According to G0W0 with the Bethe-Salpeter equation (from r2SCAN), BaZn2O3 (#36) has a theoretical optical band gap (G0W0-BSE) of 3.73 eV, a G0W0-BSE energy of the first direct exciton of 3.73 eV and a theoretical exciton binding energy Eb accounted for in the optical band gap of 0.25 eV. According to DFT (r2SCAN), Ac3Pt5 (#189) has a theoretical density of 14.20 g/cm3, an energy relative to the most stable decomposition products of 9 meV/atom, a cohesive energy of 6.03 eV/atom and an electronic DOS g(EF) of 0.39 per eV per atom. According to r2SCAN+rVV10, InGaTe (R-3m) has an E_exf per unit area of 19.6 meV/Å². According to HISS, zinc-blende ZnS (#216) has a theoretical Eg (HISS) of 3.92 eV and a theoretical Eg^dir − Eg (HISS) of 0.00 eV. As measured, it has a band gap of 3.84 eV (β, zincblende). At the DFT (r2SCAN) level, Y3RuO7 (#20) shows a theoretical Eg of 1.09 eV. According to hybrid DFT (HSE06), tetragonal inverse spinel zinc orthogermanate has an E_form of -1.65 eV/atom. At the DFT (r2SCAN) level, Ca2PdSi (P21/m) shows a magnetic moment per atom of 0.00 μB per atom. According to DFT (r2SCAN), Mg4HgS5 (#160) has a flatness of the equilibrium crystal shape of 1, an area-averaged γ of the equilibrium crystal shape (ECS) of 0.57 J/m² and a Wadell sphericity of the Wulff polyhedron of 0.90. At the DFT (r2SCAN) level, the Nb3N (210) surface (#62) shows an E_surf of 2.40 J/m². According to DFT (r2SCAN), hexagonal dysprosium indate has an average volume per atom of 14.0 A^3/atom. At the DFT (r2SCAN) level, the Cu3In3O8 (010) surface (#14) shows an E_surf of 1.10 J/m². According to r2SCAN with spin-orbit coupling, Cu2MgSnTe4 (I-42m) has a ΔSO (r2SCAN+SOC) of 0.483 eV, a r²SCAN spin-splitting energy ΔE at the VBM of 10 meV, a r2SCAN k-linear spin-splitting coefficient at the VBM of 0.24 eV Å, a proportion of Rashba-type spin texture at the VB edge calculated with r²SCAN of 0.00 % and a uniaxial share of the spin texture around the valence band maximum, calculated with r2SCAN of 50 %. According to the study of doping limits (r2SCAN+rVV10, against HSE06's band edges), Cd4BeTe5 (#82) has an EC − EF at the n-type doping limit of 0.195 eV and a lowest Fermi level attainable by p-type doping, referenced to the VBM of -0.37 eV. At the r2SCAN+rVV10 level, the (100) surface of YNiGa (Pnma) (no spin) shows an E_surf of 1.72 J/m². At the TASK level, GaAl2P3 (Cc) shows a theoretical Eg of 2.50 eV. According to DFT (PBEsol), Th31Zr (#221) has an average volume per atom of 30.1 A^3/atom. According to r2SCAN+U, SmCrO3 (Pnma) (remark: 4f moments left out) has a magnetic moment per atom of 0.00 μB per atom. At the hybrid DFT (HSE06) level, TeS4O14 (#14) shows a theoretical min. direct gap of 5.19 eV. At the r2SCAN with the RPA's correction level, a neutral vacancy on the O sublattice (VO) in α-dimagnesium silicate shows a RPA-corrected oxygen vacancy formation energy of 6.50 eV. According to DFT (r2SCAN), scheelite SrWO4 (I41/a) has a (001) surface energy (lowest-energy termination) of 0.544 J/m². According to DD-r2SCANH with spin-orbit coupling, ZnHfN2 (#156) has a theoretical Eg of 3.50 eV. At the a calculation of the electrons' pair interaction (RPA screening on LDA's bands, with Morel-Anderson retardation) level, Fe2Si3 (#164) shows a renormalized Coulomb parameter μ* at a phonon frequency of 25 meV of 0.13. At the r2SCANh level, Ti12Sn3O29(CO3) (P1) (no spin) shows an E_form of -2.90 eV/atom. At the r2SCAN+rVV10 level, the PrAsTe (210) surface (#62) shows an E_surf of 0.88 J/m².